Calculated properties

HISS gives a substitutional carbon impurity next to a substitutional carbon impurity in Ge (net spin 1 μB at charge -1 and 0 μB at charge -2) (remark: the spin is unsure; the pair isn't bound at some charges) a configuration-coordinate difference ΔQ between the q = -1 and q = -2 equilibrium geometries of 1.58 amu^½ Å and a largest atomic displacement between the -1 and -2 charge states of 0.15 Å. harmonic transition-state theory on rev-vdW-DF2 predicts that the breakup of surface-bound RhCl(PF₃)₂ into adsorbed RhCl(PF₃) and PF₃ fragments on the (211) face of rhodium already carrying 7.9 CH₃ per square nanometer (1.78 nm² cell) (remark: this method missed its lab check on clean surfaces' barriers; the layer rearranges into a higher form than its reference, and a lower one may exist; the search may have missed a lower arrangement of the layer; only an estimate, as no saddle converged; may be too fast, as any rise to the separated fragments isn't counted) has a log10 γ (reaction probability per gas-phase collision with the surface, no blocking by the layer, 300 °C) of -0.3. a mean-field microkinetic model on rev-vdW-DF2 (worse than guessing on published processes) gives thermal ALD of CoSi2 on Co/Si-terminated CoSi2(110) from Co(EtCp)2, then SiCl4, then H2 (doses: 10 Pa for 2 s then 100 Pa for 10 s then 100 Pa for 10 s, with 5 s purges) (remark: this model missed its lab check; growth from the precursor alone may be false; the model has no sink for the precursor's carbon, so any that stays limits growth; some by-products' volatility is assumed; no growth of CoSi2, with solid SiC favoured; that may be false, as this functional puts deposition too far uphill; not yet steady) a net growth per cycle (GPC) of Co at 300 °C of 0.0082 atoms/nm² and a net growth per cycle (GPC) of Si at 300 °C of 0.017 atoms/nm². DFT-r2SCAN predicts that Bi on Ta's site in TaC (space group Fm-3m) (remark: not checked against measurements) has a solution energy of Bi relative to bulk Bi and bulk Ta of 8.03 eV. DD-r2SCAN predicts that the carbon self-interstitial next to the hydrogen interstitial in C (space group Fd3̄m, cubic) (net spin 1 μB at charge 0 and 0 μB at charge -1) (remark: such values missed their lab check) has an emission FWHM at 0 K for electron capture in charge state 0 of 0.18 eV and an emission FWHM at 0 K for hole capture in charge state -1 of 0.19 eV. TASK on r2SCAN geometries predicts that Cl-substituted Zn₂SnO₄ (P₄₁₂₂) (1.56% O-site substitution, [Cl] = 7.7×10²⁰ cm⁻³) (periodic array of neutral dopants, site beside 3 Zn and 1 Sn, at the undoped r2SCAN lattice, no spin-orbit coupling) (remark: not checked against measurements) has a Fermi energy E_F above the conduction-band minimum (CBM) of 0.882 eV. DFT-r2SCAN gives polar orthorhombic (Pca21) HfO₂ with La on 3.12% of the cation sites and V on 3.12% of the cation sites (stress-free, one quasi-random Hf30LaVO64 cell) a direction-averaged clamped-strain static permittivity of 24.9, a long-axis (a) static dielectric constant, strain-clamped of 21.1, a κ along b (static, fixed strain) of 27.8 and a static k value along the polar c axis at fixed strain of 25.9. DD-PBE0 on HSE06 geometries predicts that a phosphorus substitutional on silicon next to a silicon-on-hafnium antisite in hafnon (HfO₄Si) (charge 0, spin 1/2, about C1 symmetry, nucleus: O with 1 Si at 1.59 Å and 1 Hf at 2.09 Å, 2.69 Å from the atom with the most spin) has an isotropic ¹⁷O HFCC of -55.5 MHz, an A_dip(¹⁷O) (A∥ = A_iso + 2A_dip) of -5.01 MHz, a nuclear quadrupole coupling constant of ¹⁷O of -2.63 MHz and a Voronoi atomic spin population ρ of 0.049 electrons. r2SCAN+rVV10 predicts that the HCOOH/monoclinic HfO₂(001) adsorption system, bare surface (coverage 0.95 per nm², intact) (remark: the surface is metastable, as it has a lower form; at best metastable, as a reacted form is lower in r2SCAN+rVV10; a bond of the surface opens) has a shortest adsorbate–surface O–Hf distance of 1.99 Å, a shortest adsorbate–surface C–O distance of 1.40 Å, a minimum H···O distance of the O–H···O hydrogen bonds donated by the adsorbate of 2.18 Å, a largest adsorption-induced change in C-O bond length of 0.141 Å, a largest adsorption-induced change in O-H bond length of 0.008 Å and a largest adsorption-induced change in C-H bond length of -0.005 Å. r2SCAN-D4/SMD//B3LYP-D4 with 12 explicit outer waters gives the formation of [CeF₃(H₂O)₄] from [CeF₂(H₂O)₆]⁺ and F⁻ in aqueous solution with release of 2 H₂O (remark: the same calculation in ωB97M-V/SMD missed its lab check; the method's mean absolute error on like measurements is 2.9 log units; Ce's f orbital was held fixed, which can move it by several kJ/mol) a base-10 logarithm of the binding constant K at 25 °C of -1.0. PBEsol (partly with r2SCAN force constants) + T-matrix predicts that the magnesium interstitial in rutile GeO₂ (space group P4₂/mnm, tetragonal) (charge +2) (remark: not checked against measurements; the defect's scattering is probably a little low; a charged defect's resonance can depend on the cell's size) has a lowest resonant phonon-scattering frequency, sharp or broad, from the scattering phase shifts of 3.7 THz. r2SCAN-D4//ωB97X-D3(BJ) predicts that the protonolysis reaction SiCl₄(g) + HBr(g) → SiBrCl₃(g) + HCl(g) (remark: the same calculation in ωB97M-V missed its lab check on activation energies) has a Δ‡H at 298 K (singlet PES, referenced to separated reactants) of 153.0 kJ mol⁻¹. ωB97M-V//ωB97X-D3(BJ) gives the gas-phase abstraction ScCp2Cl + CH3 → ScCp2 + CH3Cl an Eckart κ(T) for the highest transition state at T = 100 °C of 1, an Eckart κ(T) for the highest transition state at T = 200 °C of 1, an Eckart κ(T) for the highest transition state at T = 300 °C of 1 and an Eckart κ(T) for the highest transition state at T = 400 °C of 1. rev-vdW-DF2//r2SCAN+rVV10 gives a neutral Se atom on As's site in clean GaAs(111)B-2×2 (1.66 nm² cell) (remark: r2SCAN+rVV10 missed its lab check; the dopant has lost some of that site's bonds) a ΔE_seg from layer 5 to an adatom position (negative values favour segregation) of 0.20 eV. TASK gives H interstitial near the SiO₂–Si(001) interface (1.2 Å into the Si from interface 1, bonded to 2 Si at charge +1, bonded to 1 Si at charge -1) (remark: one site in one model; shallow levels aren't counted) an equilibrium charge state at E_F = E_VBM of Si of 1 e and a stable charge state with the Fermi level at the conduction band minimum of Si of -1 e. ωB97M-V/SMD//B3LYP-D4 predicts that the second intermediate formed when F⁻ cleaves the Si-O bond of Si(OSiH₃)F₂-OSiH₃ (cluster model of SiO₂) in water (4 further explicit waters, etchant at 1 mol/L, associative path; at this point: adduct) has a Wiberg bond index (WBI) for the Si-O bond to the departing group of 0.53, an IAO atomic charge at the Si centre of 1.93 e and an IAO charge on the leaving O of -1.01 e. DFT-r2SCAN predicts that an O atom (bonded to 3 In and 1 Zn; 3.97 Å from the defect) at an O vacancy holding two H (charge 0; as two H on metals; the missing O was bonded to 2 In, 1 Ga and 1 Zn; nearest metals Zn at 2.1 Å, Ga at 2.1 Å, In at 2.2 Å, In at 2.3 Å and In at 3.4 Å) in amorphous In-Ga-Zn oxide (In:Ga:Zn = 5:1:3) (remark: not checked against measurements; a learned potential made the glass; with the core hole its sign may differ) has an O 1s XPS binding energy shift (initial-state approximation) referenced to the mean of all O sites in the defect-free film of -0.17 eV and an O 1s binding energy shift without final-state effects, relative to the same atom in the absence of the defect of -0.01 eV. DFT-r2SCAN predicts that an O atom (bonded to 2 In and 2 Zn at 1.99 to 2.22 Å) in amorphous In-Zn oxide (In:Zn = 2:1) (defect-free, quenched sample 4) (remark: such values missed their lab check; a learned potential made the glass) has a ¹⁷O quadrupolar coupling constant C_Q of 2.08 MHz and a quadrupole asymmetry parameter η of 0.86. RPBE//rev-vdW-DF2 predicts that decomposition of Ti(C₆H₆)₂* to Ti(C₆H₆)* + C₆H₆* on C54-structured TiSi₂(111) with Si termination and a precoverage of 3.9 N(CH₃)₂/nm² (1.82 nm² cell) (remark: the barrier may be too high, as the path starts above the reactants' lowest state; the layer rearranges into a higher form than its reference, and a lower one may exist; the search may have missed a lower arrangement of the layer; DFT didn't follow the whole path) has a transition-state energy relative to the gas-phase reactant of 3.93 eV. DFT-PBEsol gives the zinc interstitial in monoclinic Ga₂O₃ (charge +2) a d(Zn–O) to the closest O atom of 1.84 Å, a radial force constant of the shortest Zn–O pair of 14.0 eV/Å², a distance from Zn to each of its 2nd to 3rd closest O neighbors of 1.92 Å, a k_stretch(Zn–O) for the 2nd–3rd closest O atoms to Zn of 8.4 eV/Å², a d(Zn–O) for the 4th nearest O atom of 2.21 Å and a bond-stretching force constant k between Zn and its 4th closest O atom of 1.1 eV/Å². r2SCAN on r2SCAN+rVV10 geometries predicts that a C atom (bonded to 2 H, C and Zn; C-C 1.53 Å, C-Zn 1.99 Å) of intact adsorbed ZnEt2 on bare β-Si3N4(10-10) (coverage 0.76 per nm²) (remark: at best metastable, as a reacted form is lower) has a ground-state partial charge on C from Bader analysis of -0.23 e, a q_Bader(C) with the core hole (hole charge included) of -1.13 e and a Bader electron gain ΔN of the adsorbate in response to core ionization (overestimates the transferred charge) of 0.20. HSE06+D3(BJ)//r2SCAN+rVV10 gives a 4-atom Zn cluster on hydroxylated α-Al2O3(0001), with 15.3 bridging OH per nm² (unreacted with the surface) (remark: the same calculation in r2SCAN+rVV10 missed its lab check; the flat form isn't level) a relative energy of the upright or heaped isomer with respect to the flat-lying isomer of -0.42 eV. r2SCAN+rVV10 on r2SCAN geometries gives interstitially incorporated Rh in amorphous Al₂SiO₅ (charge -1, Fermi level at mid-gap, mean over cells' lowest sites) (remark: not checked against measurements; a learned potential made the glass) an insertion energy relative to bulk Rh of 3.50 eV and a solution energy relative to an isolated Rh atom of -2.29 eV. LAK on r2SCAN geometries gives an O atom (neighbours Ga at 1.85 Å (which has 4 O), Zn at 2.06 Å (4 O), Zn at 2.13 Å (4 O), In at 2.17 Å (6 O); 2.68 Å from the defect) at an O vacancy with one H 2.2 Å away (charge -1; as H on metal; the missing O was bonded to 1 Ga and 2 Zn; the metals nearest to the vacant site are In at 1.6 Å, In at 1.8 Å, Ga at 2.5 Å, Zn at 2.6 Å and Zn at 3.2 Å) in amorphous In-Ga-Zn oxide (In:Ga:Zn = 2:1:3) (remark: such values missed their lab check; a learned potential made the glass; the structure isn't a minimum in HSE06; metals trap two of the electrons, and in HSE06 such forms are almost never as stable as charge +1; includes a lasting rearrangement of the glass) a ¹⁷O quadrupolar coupling constant C_Q of 2.46 MHz and a quadrupole asymmetry parameter η of 0.81. PBE0-D4//rev-vdW-DF2 predicts that solid Ce2(dme)3(hfac)6 (molecular crystal, space group P21/c, 2 formula units per primitive cell, an ordered model of a disordered crystal) (remark: the same calculation in rev-vdW-DF2 missed its lab check on differences between like compounds) has a static-lattice sublimation energy of 198.3 kJ mol⁻¹, a ΔH_subl at 298 K (est., static energy less 2RT) of 193.3 kJ mol⁻¹ and a static sublimation energy (D4 dispersion term only) of 215.6 kJ mol⁻¹. PBEsol at r2SCAN's lattice predicts that B on Al's site next to Y on Al's site in wurtzite AlN (space group P63mc) (charge 0, Cs symmetry, local vibrational mode: the highest of 3, mainly a stretch of N-B) has a mode frequency (harmonic) of 1051 cm^-1. DFT-r2SCAN gives a pair of substitutional Ag and P atoms on the Cu sublattice of Cu (space group Fm3̄m, cubic) (108-site supercell, 2.68 Å apart, on lattice sites 2.53 Å apart, sharing 4 host neighbours) a shortest P-Cu interatomic distance of 2.41 Å and a displacement of P from the ideal lattice site of 0.16 Å. LAK on r2SCAN geometries predicts that an O atom (neighbours Ga at 1.88 Å (which has 4 O), Ga at 1.91 Å (3 O), Zn at 2.01 Å (4 O); 5.33 Å from the defect) at an O vacancy holding one H (charge 0; as H on metal; the missing O was bonded to 2 Ga and 1 Zn; nearest metals Ga at 1.5 Å, Zn at 2.0 Å, In at 3.0 Å, Zn at 3.2 Å and Zn at 3.3 Å) in amorphous multicomponent oxide with In, Ga and Zn cations in a mole ratio of 1:1:2 (remark: not checked against measurements; a learned potential made the glass; this form is never the stable one in HSE06) has an isotropic hyperfine interaction constant of the ¹⁷O nucleus of -102 MHz, a principal ¹⁷O hyperfine coupling constant of smallest magnitude of -93.0 MHz, a principal value of A(¹⁷O) with the second-largest magnitude of -93.0 MHz and a ¹⁷O hyperfine principal value (largest in magnitude) of -121 MHz. harmonic transition-state theory on rev-vdW-DF2 predicts that the reaction Hf(N(CH3)2)3(Cp)* → Hf(N(CH3)2)2(Cp)* + N(CH3)2* on Si-terminated HfSi(210) (axes b < c < a) (remark: this method missed its lab check on barriers; DFT didn't follow the whole path) has a log10(k_f/s⁻¹) at 200 °C of 8.0, a log10(k_f/s⁻¹) at 300 °C of 8.7, a log10(k_f/s⁻¹) at 400 °C of 9.2, a log10 of the reverse rate coefficient in s⁻¹ per surface site at 300 °C, for unit coverages of the reacting species of -4.5 and a log10 of the reactive sticking coefficient at 300 °C of 0.0. G0W0@ωB97X-D3(BJ)//ωB97X-D3(BJ) gives gaseous LaCl2(SMe) (name: dichloro(methanethiolato)lanthanum) (remark: not checked against measurements) a binding energy of occupied level 13, counted from the highest, with levels of like energy grouped of 27.0 eV and a binding energy of occupied level 14, counted from the highest, with levels of like energy grouped of 27.1 eV. HSE06 on r2SCAN geometries gives a Ga atom (bonded to 4 O; to 5 O without the defect; 3.23 Å from the defect) at an O vacancy with one H 2.2 Å away (charge -1; as H on metal; the missing O was bonded to 1 Ga and 2 Zn; the metals nearest to the vacant site are Zn at 1.6 Å, Ga at 1.7 Å, Zn at 1.7 Å, Zn at 2.7 Å and Zn at 3.3 Å) in amorphous InGaZnO₄ (remark: such values missed their lab check; a learned potential made the glass; it may ionize in a larger cell; metals trap two of the electrons, and in HSE06 such forms are almost never as stable as charge +1) a ⁷¹Ga C_Q of -12.9 MHz. DFT-PBEsol gives anatase-type TiO₂ with Ti-site co-doping by 1 Zn and 2 Sb per 16 formula units (lowest arrangement found, stress-free, space group C2, the ideal anatase cell's axes a ≤ b) (remark: not checked against measurements; includes local shifts around the defects) a mean Ti polar displacement along the a axis of 0.011 Å, an average b-axis polar displacement of titanium atoms of 0.011 Å, an average Ti polar off-centering along c of 0.000 Å and an ionic polarization P_ion (nominal charges) of 1.8 μC/cm².